DFT results

amorphous SiO2 surface bearing 4.1 OH per square nanometre, etch step (*O)2Si(OH)2 + HF(g) + NH3(g) → (*O)SiF(OH)2 + *OH + NH3(g) (HF breaking the Si-O back bond, with NH3 as the proton's relay), at a site where one Si atom starts bonded to O at 1.60, O at 1.63, O at 1.64, O at 1.64 Å, 1.45 nm² cell; r2SCAN+rVV10 (remark: one patch of a glass that a learned potential made; one site of one small amorphous model; the saddle covers only a later part of the step; the surface is metastable, as it has a lower form); Si-F distance at the transition state (a bond that the reaction forms): 1.61 Å; N-H distance at the transition state (a bond that the reaction forms): 1.01 Å; O-H distance at the transition state (a bond that the reaction forms): 1.09 Å; F-H distance at the transition state (a bond that the reaction breaks): 3.13 Å; N-H distance at the transition state (a bond that the reaction breaks): 1.47 Å; Si-O distance at the transition state (a bond that the reaction breaks): 2.24 Å
Si3N4 (amorphous, surface NH2: 4.3 nm⁻², surface NH: 4.3 nm⁻²), etch step (*N)3Si(NH2) + HF(g) + HF(g) → (*N)3SiF + HF(g) + NH3(g) (HF replacing NH2, with a second HF as the proton's relay), at the Si that starts bonded to N at 1.72, N at 1.75, N at 1.77 and N at 1.77 Å, whose 1.72 Å bond breaks, 1.16 nm² cell; r2SCAN+rVV10 (remark: one patch of a glass that a learned potential made; one site of one small amorphous model; the saddle covers only a later part of the step; the surface is metastable, as it has a lower form); Si-F distance at the transition state (a bond that the reaction forms): 1.72 Å; F-H distance at the transition state (a bond that the reaction forms): 0.95 Å; N-H distance at the transition state (a bond that the reaction forms): 1.01 Å; F-H distance at the transition state (a bond that the reaction breaks, shorter of two): 1.55 Å; F-H distance at the transition state (a bond that the reaction breaks, longer of two): 4.31 Å; Si-N distance at the transition state (a bond that the reaction breaks): 2.47 Å
Si0.5Ge0.5(100)-(2×1):F (one F per dimer atom), etch step (*Ge)(*GeF)(*Si)SiF + HF(g) → (*GeF)(*Si)SiF2 + *GeH (HF breaking the Si-Ge back bond), at the Si that starts bonded to F at 1.59, Si at 2.35, Ge at 2.39 and Ge at 2.47 Å, whose 2.39 Å bond breaks, 1.22 nm² cell; r2SCAN+rVV10 (remark: one random arrangement of the alloy); Si-F distance at the transition state (a bond that the reaction forms): 1.86 Å; Ge-H distance at the transition state (a bond that the reaction forms): 1.99 Å; F-H distance at the transition state (a bond that the reaction breaks): 1.05 Å; Si-Ge distance at the transition state (a bond that the reaction breaks): 2.83 Å; lower bound on the transition state's imaginary frequency: 369 cm-1
Si(110) with a monolayer of H (one on each outermost Si atom), etch step (*Si)(*SiH)2SiF + HF(g) → (*Si)(*SiH)SiF2 + *SiH2 (HF breaking the Si-Si chain bond), 1.25 nm² cell; r2SCAN+rVV10; Si-F distance at the transition state (a bond that the reaction forms): 1.91 Å; Si-H distance at the transition state (a bond that the reaction forms): 1.72 Å; F-H distance at the transition state (a bond that the reaction breaks): 1.26 Å; Si-Si distance at the transition state (a bond that the reaction breaks): 2.67 Å; lower bound on the transition state's imaginary frequency: 927 cm-1